First-principles data

## SnS-type Janus monolayer Si2SeTe having Si–Se atoms on the top face and Si–Te atoms on the bottom face, after relaxation of an initially polar structure
PBEsol results
remark: not checked against measurements; the polarization's branch is taken from another method; another form is lower than the polar one
in-plane 2D polarization: 391 pC/m
effective charge of a metal atom over its polar displacement: 6.9 e

## the reaction CH3CH2I* → CH2CH2I* + H* on Ir(111) precovered with 3.1 acac per nm², 1.61 nm² cell, acac: acetylacetonate
optB88-vdW//rev-vdW-DF2 results
remark: not checked against measurements; the layer rearranges into a higher form than its reference, and a lower one may exist; an adsorbed state may be short-lived; the layer rearranges into a lower form than its reference; the layer has a lower arrangement that the search missed; the search may have missed a lower arrangement of the layer
reaction energy (each species adsorbed separately): 0.11 eV

## transition state of the gas-phase protolysis Sc(Me-amd)Cp2 + CH3OH → Sc(Me-amd)(CH3O)Cp + CpH, singlet path; Me-amd: N,N'-dimethylacetamidinate
ωB97X-D3(BJ) results
H-C distance (forming bond): 1.32 Å
H-C Mayer bond order (forming bond): 0.56

## F-covered monoclinic ZrO2(-111), 18.0 F atoms/nm², reaction ZrBr* + F* + HBr(g) → ZrBr2* + HF(g) at a top Zr atom (originally bonded to 6 F; already out on the surface, 6.4 Å from its lattice site), for a reconstructed variant of the surface, lateral cell area 1.33 nm²
ωB97M-V//r²SCAN+rVV10 results
remark: not checked against measurements; the surface has many rebuilt forms, and lower ones may exist; the surface is metastable, as it has a lower form
reaction energy of the ligand's uptake: 0.26 eV

## clean Pt(111), Cl atom (bonded to Hf, and to Pt of the surface; one of 3 alike) of intact adsorbed HfCl4, at a coverage of 0.94/nm²
r²SCAN+rVV10 results
bond length Cl-Hf: 2.51 Å
bond length Cl-Pt (to the surface): 2.42 Å
height above the adsorbate-free surface's top heavy atom: 2.5 Å

## gas-phase Mn(NH2)(CO)3 fragmentation yielding Mn(NH2)(CO)2 and CO
CCSD(T)//ωB97X-D3(BJ) results
remark: not checked against measurements; some of this molecule's thresholds have a large triples correction; a ground state's spin is unsure
bond dissociation energy at 0 K: 1.57 eV

## overall reaction Ni(PF3)4(g) + (1/2) Si2H6(g) = NiSi(s) + 4 PF3(g) + (3/2) H2(g)
rev-vdW-DF2 results
remark: this method missed its lab check, putting depositions too far uphill
reaction free energy with each gas at 1 bar (200 °C): -2.41 eV
reaction free energy with each gas at 1 bar (300 °C): -2.98 eV
reaction free energy with each gas at 1 bar (400 °C): -3.55 eV

## a-InGaO (In:Ga = 1:2), O atom (bonded to 1 In and 3 Ga; 3.07 Å from the defect) at an O vacancy (charge 0; the missing O was bonded to 3 Ga; nearest metals Ga at 1.5 Å, Ga at 1.5 Å, Ga at 2.4 Å, Ga at 3.0 Å and Ga at 3.0 Å)
r²SCAN results
remark: not checked against measurements; a learned potential made the glass; with the core hole its sign may differ
initial-state O 1s binding-energy shift (relative to its element's mean in the defect-free film): 0.64 eV
initial-state O 1s binding-energy shift (relative to the same atom without the defect): -0.09 eV

## intermediate minimum on the potential energy surface for the gas-phase ligand exchange RhHCl2 + BH3 → RhH2Cl + BH2Cl, triplet, with both the old and the new bonds, off the path
r²SCAN-D4//ωB97X-D3(BJ) results
remark: not checked against measurements
enthalpy at 298 K relative to the separated reactants: -141.3 kJ/mol

## Ge(110), with one H on each top Ge atom, after adsorbing 8.8 O per nm², 1.36 nm² cell
r²SCAN+rVV10 results
remark: from a provisional projection
mean O-Ge ICOHP (added O bonded to 1 Ge and 1 H): -7.00 eV
mean O-Ge bond order ICOBI (added O bonded to 1 Ge and 1 H): 0.80
mean O-H ICOHP (added O bonded to 1 Ge and 1 H): -9.19 eV
mean O-H bond order ICOBI (added O bonded to 1 Ge and 1 H): 0.72

## amorphous-phase SnO2, one H2O molecule, most favorable site in one cell, center to nearest glass atom 1.99 Å before insertion, shortest contact after insertion 1.45 Å for H–O
r²SCAN+rVV10 results
remark: not checked against measurements; a learned potential made the glass; for the intact gas, which may also react with the glass
solution energy (from the free gas, negative if bound): -0.05 eV
zero-point correction to the solution energy: 0.13 eV

## amorphous In-Ga-Zn-O (In:Ga:Zn = 3:2:1), Ga atom (bonded to 4 O; 3.83 Å from the defect) at interstitial H (charge -1; as a hydroxyl; nearest metals In at 2.5 Å, In at 2.6 Å, Ga at 2.6 Å, In at 2.6 Å and In at 2.8 Å)
LAK on r²SCAN geometries results
remark: such values missed their lab check; a learned potential made the glass; it may ionize in a larger cell; metals trap two of the electrons, and in HSE06 such forms are almost never as stable as charge +1
quadrupole coupling C_Q of ⁷¹Ga: 22.7 MHz

## NH3-assisted Si(NH2)F2-NHSiH3 + H2O reaction (aqueous Si–N cleavage, silicon nitride cluster model), 3 additional explicit water molecules, 1 M etchant, associative mechanism
ωB97M-V/C-PCM//B3LYP-D4 results
remark: this method missed its lab check; in ωB97M-V/SMD it lies below a neighboring minimum, so is no barrier from that side
Gibbs energy of the fourth transition state relative to the separated reactants (H transfer, 25 °C): 5.4 kJ/mol
Gibbs energy of the fifth transition state relative to the separated reactants (H transfer, 25 °C): 1.9 kJ/mol

## ZrSiO4 [I41/amd], P on Si's site, charge 0, spin 1/2, about Cs symmetry, nucleus: O with 1 Si at 1.61 Å and 2 Zr at 2.19 Å, 2.19 Å from the atom with the most spin
r²SCAN on HSE06 geometries results
remark: this charge is never the stable one; in a test radical the isotropic part was over 25% off the all-electron value
isotropic ¹⁷O hyperfine coupling a: 2.44 MHz
axial ¹⁷O hyperfine coupling b (A∥ = a + 2b): -1.01 MHz

## clean GaAs (110) facet, reaction Te(C2H5)2(g) → TeC2H5* + C2H5* (dissociative adsorption; TeC2H5 goes to the Ga atom and C2H5 to the As atom) at two bonded surface atoms (bare Ga and bare As), surface cell area 1.35 nm²
r²SCAN+rVV10 results
zero-point correction to the activation barrier (from the adsorbed state): -0.06 eV
zero-point correction to the transition-state energy (relative to the separated reactants): -0.04 eV
zero-point correction to the adsorption energy before reaction: 0.02 eV
zero-point correction to the reaction energy (from the separated reactants to the product): 0.02 eV

## splitting of adsorbed SiH2Cl2 into adsorbed SiH2Cl and one chlorine adatom on Si-terminated Mo3Si(110) with silicon predeposited at an areal density of 8.9 atoms/nm², 1.35 nm² surface supercell
RPBE//rev-vdW-DF2 results
remark: not checked against measurements
reaction energy (each species adsorbed separately): -0.56 eV